{"compound": "Ti₂CN", "space_group": "#164", "system": "neutral missing titanium atom (next to 3 C and 3 N), 48-atom host supercell, chemical potentials taken from the elemental phases", "method": "DFT (PBEsol)", "formation enthalpy [eV]": 6.57}
{"compound": "AlN (aluminum nitride)", "system": "2D form", "method": "PBE+D3", "average two-dimensional elastic modulus E2D [N/m]": 115.7}
{"compound": "Pb2SeS", "system": "sheet", "method": "optB88-vdW", "EA [eV]": 3.06}
{"compound": "griceite (lithium fluoride)", "system": "(001) face, 4.0 Å thick film", "method": "rSCAN", "EA [eV]": 0.51, "expt.": "LiF (Fm-3m): electron affinity = 1 eV (nanostructure, 15 nm nanocrystalline film on Si(001), not epitaxial, (e)"}
{"compound": "SnHfTe₃S", "space_group": "#6", "method": "LDA+SOC", "remark": "doubtful", "average DOS within approximately ±0.2 eV of the Fermi level [states/eV per atom]": 0.325}
{"compound": "face-centered cubic copper", "method": "DFT (PBEsol)", "average DOS within approximately ±0.2 eV of the Fermi level [states/eV per atom]": 0.307, "average electron speed at the Fermi level [10⁵ m/s]": 10.81}
{"compound": "WNbS₂Se₂", "space_group": "#156", "system": "neutral missing tungsten atom, 24-atom supercell", "method": "r2SCAN+SOC", "average DOS within approximately ±0.4 eV of the Fermi level [states/eV per atom]": 0.626}
{"compound": "CuCr2S4", "space_group": "Fd-3m", "method": "DFT (PBEsol)", "computed band gap [eV]": 0.00, "expt.": "band gap = 0 eV (spinel, metallic, no gap)"}
{"compound": "HgPdMgLi", "space_group": "#216", "method": "PET-OMat-S (machine-learned potential)", "minimum optical phonon frequency ω_min at the Γ point (imaginary modes negative) [cm⁻¹]": 112.3}
{"compound": "ZrRbKF₆", "space_group": "#164", "method": "DFT (PBEsol)", "electron effective mass [mₑ]": 3.31}
{"compound": "ordered Cd₀.₅Zn₀.₅O", "space_group": "#156", "method": "DFT (PBE)", "average volume per atom [Å^3/atom]": 14.5}
{"compound": "SnZrHfSe₆", "space_group": "#156", "system": "arsenic substitutional on selenium (site 1 of 6), substitution level 1/24", "method": "r2SCAN meta-GGA", "remark": "doubtful", "net spin magnetisation per cell [μ_B]": 0.997}
{"compound": "CdSnPBi", "space_group": "#160", "method": "PET-MAD-S 1.6 (machine-learned potential)", "ΔHf [eV per atom]": -0.06}
{"compound": "Re₂Mo₂SeS₇", "system": "2D form", "method": "DFT (PBE)", "average DOS within approximately ±0.4 eV of the Fermi level [states/eV per atom]": 0.346, "ΔE_mix vs. isostructural 2D MoReS₄ and 2D MoReSe₄ [meV atom⁻¹]": -6.671}
{"compound": "CdAgLi₂(100) slab", "space_group": "#216", "system": "6.9 Å thick film", "method": "PBE+D3", "remark": "doubtful: it includes the strain energy of another functional's geometry", "specific surface energy [J/m2]": 1.06}
{"compound": "Sn5Si7", "space_group": "P3m1", "system": "neutral F interstitial, 36-atom cell", "method": "DFT (PBE)", "maximum host-atom displacement [Å]": 1.148}
{"compound": "ordered Mg₀.₅Cd₀.₅S(112̄0) slab", "space_group": "#156", "system": "4.1 Å thick film", "method": "DFT (PBE)", "EA [eV]": 3.54}
{"compound": "Be", "space_group": "P63/mmc", "system": "neutral Be vacancy, 72-atom cell, from the pure elements", "method": "MACE-MPA-0 (machine-learned potential)", "formation enthalpy [eV]": 0.84, "expt.": "Be (hcp, P63/mmc): vacancy formation energy = 0.86 eV"}
{"compound": "In2AlP3", "space_group": "P3m1", "system": "(11-20) surface, 8.2 Å film", "method": "DFT (PBE)", "EA [eV]": 3.96}
{"compound": "4H-Ge", "space_group": "P63/mmc", "system": "neutral Ge vacancy (site 2 of 2), 32-atom cell", "method": "DFT (PBE)", "mean outward NN displacement Δr around the defect [Å]": -0.138, "maximum host-atom displacement [Å]": 0.409}
{"compound": "CrV", "space_group": "#221", "system": "nickel substitutional on chromium, substitution level 1/16", "method": "PW91", "average DOS within approximately ±0.4 eV of the Fermi level [states/eV per atom]": 0.860}
{"compound": "In2NSb", "space_group": "R3m", "system": "(11-20) surface, 7.8 Å film", "method": "DFT (PBEsol)", "E_vac − EF [eV]": 4.23}
{"compound": "CsMgCl3", "system": "(11-20) film, about 7 Å thick (on the ordered crystal's own axes), with I for the outermost Cl", "method": "PBEsol+D3(BJ)", "EA [eV]": 2.50}
{"compound": "ordered AlP₀.₆As₀.₄(100) slab", "space_group": "#44", "system": "4.0 Å thick film", "method": "HSE06@PBE", "computed minimum vertical band gap [eV]": 2.936}